First-principles data

According to DFT (r2SCAN), V_Ir⁰ in tetragonal Ir2BaBP (space group I4mm, no. 107) (supercell size: 25 atoms) has a density of states N(E) averaged over approximately EF ± 0.4 eV of 0.348 states/eV per atom.
At the DFT (r2SCAN) level, cubic NiFeSr2O6 (space group Fm-3m, no. 225) shows a unit-cell parameter a of 7.594 Å.
According to HISS, rhombohedral MoHf4C3N2 (space group R-3m, no. 166) has a density of states N(E) averaged over approximately EF ± 0.4 eV of 0.182 states/eV per atom.
According to DFT (r2SCAN), tetragonal RhMnSrGe2 (space group I-4m2, no. 119) has a calculated E_gap of 0.0 eV.
At the DFT (r2SCAN) level, a neutral Zr vacancy (3-fold site) in Zr4CuN2 (space group P21/m) (28-atom cell) shows a density of states N(E) averaged over approximately EF ± 0.4 eV of 0.540 states/eV per atom.
According to hybrid DFT (HSE06), a neutral Zr vacancy in Hf3Zr3PdSb2 (space group P31m) (27-atom cell) has a density of states N(E) averaged over approximately EF ± 0.4 eV of 0.573 states/eV per atom.
According to DFT (r2SCAN), monoclinic ordered ScTe0.75Se0.25 (space group C2/m, no. 12) has a volume per atom of 24 Å³ per atom.
According to DFT (r2SCAN), monoclinic Y2BaSe3 (space group C2/m, no. 12) has a density of states N(E) averaged over approximately EF ± 0.4 eV of 0.410 states/eV per atom.
According to r2SCAN+rVV10, Ru_Ti in tetragonal lead(II) titanate (sublattice concentration 1/8) has a total magnetic moment per cell of 2 μB and a maximum local spin moment of 1.107 μB.
At the r2SCAN+SOC level, the (001) facet of tetragonal Sn6Rh4La (space group I-42m, no. 121) (slab thickness = 14.4 Å) shows a density of states N(E) averaged over approximately EF ± 0.2 eV of 0.514 states/eV per atom.
At the DFT-PBEsol level, ScMo2Al2In2 (space group Imm2) shows a heat of formation of -0.1 eV per atom.
According to DFT (r2SCAN), the (100) facet of orthorhombic ZnHg2S3 (space group Cmc2_1, no. 36) (slab thickness = 18.1 Å) has an ionization potential (IP) of 5.9 eV.
At the DFT-PBEsol level, the (11-20) facet of rhombohedral Ca4S3 (space group R-3m, no. 166) (slab thickness = 9.9 Å) shows an electron work function of 2.5 eV.
At the DFT-PBEsol level, Mo_Hf in tetragonal HfScP2 (space group I4_1/amd, no. 141) (sublattice concentration 1/8) shows a density of states N(E) averaged over approximately EF ± 0.4 eV of 0.329 states/eV per atom.
At the DFT-PBEsol level, the (10-11) facet of rhombohedral Al6AuLa2Ge4 (space group R-3m, no. 166) (slab thickness = 7.3 Å) shows an electron work function of 3.5 eV.
At the r2SCAN+rVV10 level, monoclinic Mn2TiS6 (space group C2/m, no. 12) shows a magnetization M of 0.7 μ_B/atom.
At the RS-DDH level, Nb_Ti in orthorhombic TiZr2SiO8 (space group Cmm2, no. 35) (sublattice concentration 1/4) (remark: doubtful) shows a calculated largest energy gap near the Fermi level of 2.093 eV.
According to DFT (LDA), Cu_i⁰ in tetragonal Cu8CaAs4 (space group I4/m, no. 87) (26 atoms per supercell, pure elements as reference) (remark: doubtful: it includes the strain energy of another functional's geometry) has an energy of formation of 0.5 eV.
At the r2SCAN+rVV10 level, Cu_Fe in rhombohedral Ni2Fe2Mn (space group R-3m, no. 166) (sublattice concentration 1/14) (remark: doubtful: it includes the strain energy of another functional's geometry) shows a ΔE_sub of 0.0 eV.
At the hybrid DFT (HSE06) level, the (11-20) facet of hexagonal ZnAuRh2Ba4 (space group P-6m2, no. 187) (slab thickness = 9.0 Å) (remark: doubtful: it includes the strain energy of another functional's geometry) shows a surface energy σ of 0.4 J m⁻².
According to hybrid DFT (HSE06), the (100) facet of tetragonal Co2FeCr (space group I-4m2, no. 119) (slab thickness = 3.5 Å) (remark: doubtful) has an electron work function of 4.2 eV.
According to DFT (LDA), the (010) facet of monoclinic La2C2O (space group C2/c, no. 15) (slab thickness = 6.4 Å) (remark: doubtful: it includes the strain energy of another functional's geometry) has a surface energy σ of 1.0 J m⁻².
According to DFT-PBEsol, orthorhombic In5NiPd6 (space group Immm, no. 71) has a heat of formation of -0.4 eV per atom.
According to DFT (r2SCAN), Zr4Sn2CN (space group P-3m1) has a volume per atom of 18 Å³ per atom.
According to SevenNet-0 (machine-learned potential), tetragonal Zn3AuPdNi (space group I4/mmm, no. 139) (remark: doubtful: it relaxed to a cell whose proportions differ from the given one's by over 8%) has a bulk modulus B of 132 GPa.
According to MACE-MPA-0 (machine-learned potential), O_i⁰ in tetragonal InBa3S4Cl (space group I4/mcm, no. 140) (36 atoms per supercell, pure elements as reference) has an energy of formation of -1.3 eV.
According to PET-OMat-S (machine-learned potential), the (110) facet of cubic PtTbSb (space group F-43m, no. 216) (slab thickness = 4.6 Å) has a surface energy σ of 1.0 J m⁻².
According to DFT-PBEsol, Bi_Se in chalcopyrite CGSe (sublattice concentration 1/16) has a calculated gap between the highest occupied and lowest unoccupied levels of 0.000 eV.
At the DFT-PBEsol level, the (110) facet of orthorhombic InLa3Ge (space group Fmmm, no. 69) (slab thickness = 5.8 Å) shows a surface energy σ of 1.1 J m⁻².
At the r2SCAN+rVV10 level, a sheet of Hf3TiS4Se4 shows an EA of 5.5 eV.
According to MACE-MPA-0 (machine-learned potential), rhombohedral ZnHf2N (space group R-3m, no. 166) has a shear modulus (VRH average) of 76.23 GPa, a Young's modulus E in the Hill approximation of 197.4 GPa, a C11 of 272.3 GPa, a C12 of 100.3 GPa, a C13 of 115.3 GPa and a C33 of 239.7 GPa.
According to DFT-PBEsol, the (11-20) facet of rhombohedral AuPd2V (space group R3m, no. 160) (slab thickness = 5.5 Å) has a density of states N(E) averaged over approximately EF ± 0.2 eV of 0.849 states/eV per atom, a spin polarization near EF of -2.87 % and a maximum local spin moment of 0.542 μB.